Relaxed structures from a DFT study of the reaction Ru(Me-amd)2(CO)2* → Ru(Me-amd)(CO)2* + Me-amd* on Ru(0001) precovered with 4.4 C2H5 per nm²

They can include metastable forms and reference structures, such as a clean host or a free molecule. Learned potentials proposed many of the starting structures, and made any amorphous part.

A slab (C14H35Ru100), relaxed in rev-vdW-DF2 with the first 50 atoms held:
149
Lattice="13.5531 0 0 -6.7765 11.7373 0 0 0 27.5" pbc="T T F"
Ru 0 1.565 6
Ru 2.711 1.565 6
Ru 5.421 1.565 6
Ru 8.132 1.565 6
Ru 10.842 1.565 6
Ru -1.355 3.912 6
Ru 1.355 3.912 6
Ru 4.066 3.912 6
Ru 6.777 3.912 6
Ru 9.487 3.912 6
Ru -2.711 6.26 6
Ru 0 6.26 6
Ru 2.711 6.26 6
Ru 5.421 6.26 6
Ru 8.132 6.26 6
Ru -4.066 8.607 6
Ru -1.355 8.607 6
Ru 1.355 8.607 6
Ru 4.066 8.607 6
Ru 6.776 8.607 6
Ru -5.421 10.955 6
Ru -2.711 10.955 6
Ru 0 10.955 6
Ru 2.711 10.955 6
Ru 5.421 10.955 6
Ru 1.355 0.782 8.138
Ru 4.066 0.782 8.138
Ru 6.777 0.782 8.138
Ru 9.487 0.782 8.138
Ru 12.198 0.782 8.138
Ru 0 3.13 8.138
Ru 2.711 3.13 8.138
Ru 5.421 3.13 8.138
Ru 8.132 3.13 8.138
Ru 10.843 3.13 8.138
Ru -1.355 5.477 8.138
Ru 1.355 5.477 8.138
Ru 4.066 5.477 8.138
Ru 6.777 5.477 8.138
Ru 9.487 5.477 8.138
Ru -2.711 7.825 8.138
Ru 0 7.825 8.138
Ru 2.711 7.825 8.138
Ru 5.421 7.825 8.138
Ru 8.132 7.825 8.138
Ru -4.066 10.172 8.138
Ru -1.355 10.172 8.138
Ru 1.355 10.172 8.138
Ru 4.066 10.172 8.138
Ru 6.777 10.172 8.138
Ru 1.36 3.911 10.246
Ru 5.442 1.549 10.272
Ru 0.021 1.558 10.263
Ru 2.697 1.574 10.261
Ru 8.114 1.554 10.283
Ru 10.858 1.566 10.266
Ru -1.359 3.919 10.265
Ru 4.055 3.913 10.286
Ru 6.78 3.908 10.282
Ru 9.483 3.917 10.279
Ru 5.431 6.249 10.272
Ru -2.714 6.259 10.257
Ru -0.008 6.263 10.272
Ru 2.709 6.263 10.284
Ru 8.127 6.262 10.277
Ru -4.072 8.596 10.288
Ru -1.356 8.62 10.251
Ru 1.36 8.608 10.263
Ru 4.058 8.6 10.286
Ru 6.78 8.6 10.288
Ru -2.698 10.949 10.279
Ru 2.702 10.941 10.258
Ru -5.42 10.972 10.273
Ru -0.002 10.959 10.266
Ru 5.43 10.961 10.265
Ru 4.054 0.773 12.324
Ru 9.514 0.787 12.326
Ru 12.12 0.776 12.347
Ru -0.001 3.135 12.338
Ru 5.412 3.141 12.339
Ru 8.146 3.145 12.327
Ru 10.797 3.15 12.31
Ru 1.367 5.461 12.326
Ru 6.836 5.455 12.341
Ru 9.476 5.467 12.338
Ru 0.025 7.827 12.33
Ru 8.134 7.786 12.335
Ru -4.064 10.152 12.328
Ru 1.389 10.152 12.324
Ru 4.058 10.159 12.312
Ru 1.319 0.704 12.407
Ru 6.805 0.737 12.431
Ru 2.764 3.068 12.374
Ru -1.31 5.385 12.377
Ru 4.066 5.486 12.353
Ru -2.708 7.805 12.353
Ru 2.782 7.802 12.393
Ru 5.428 7.814 12.351
Ru -1.333 10.1 12.4
Ru 6.81 10.172 12.357
C -1.35 8.664 14.038
C 3.888 2.43 14.081
C 3.987 7.154 14.105
H -0.444 7.918 14.142
H 9.878 0.495 14.177
C 11.034 0.471 14.192
H 4.084 1.297 14.205
H 4.948 2.869 14.227
H -0.239 3.375 14.238
C -0.58 4.488 14.228
H 5.088 7.501 14.238
H -2.262 7.916 14.16
H 4.095 6.019 14.288
H 6.847 10.541 14.261
C -5.884 11.364 14.251
H -4.095 10.037 14.443
H 1.424 5.452 14.462
H 4.428 11.158 14.537
C 6.731 0.769 14.605
H 5.774 0.26 14.806
H 0.38 0.402 14.844
H -1.516 4.405 14.805
H 6.598 1.83 14.874
C 0.472 5.253 15.026
C -4.703 10.785 15.024
H 10.987 2.451 15.096
H 1.443 10.956 15.122
C 11.371 1.444 15.33
H 0.092 6.234 15.343
H -4.007 11.572 15.348
H 2.142 2.415 15.397
C 3.166 2.817 15.384
H 2.238 7.413 15.41
C 3.294 7.71 15.365
H 3.326 8.809 15.357
C -1.325 9.314 15.434
C 7.815 0.177 15.499
H 12.454 1.528 15.497
H 3.102 3.911 15.472
H -2.124 10.058 15.544
H 8.658 0.872 15.613
H -0.365 9.818 15.593
H 0.799 4.696 15.923
H -5.031 10.214 15.913
H -1.453 8.557 16.229
H 10.911 1.124 16.283
H 3.705 2.434 16.269
H 3.794 7.354 16.284
H 0.647 11.727 16.517
